Task: estimate the EAM (force field) result for hcp Ag (at 4.5 GPa).
Answer: lowest zone-centre optic mode frequency (negative when imaginary) 84.51 cm-1

Q: What does DFT-PBE give for Au2PdSn intermetallic (space group P-6m2)?
A: The formation energy per atom is 0.00 eV atom⁻¹.

Task: estimate the DFT-PBEsol result for ScAuSn (space group P63/mmc).
Answer: N(E) within ~0.2 eV of EF 0.833 states/eV per atom

Q: What does SevenNet-0 (machine-learned potential) give for hafnium tungsten nitride (HfWN2) (space group P-6m2) (remark: without LO-TO splitting)?
A: The highest optical phonon frequency at Γ is 725 cm-1.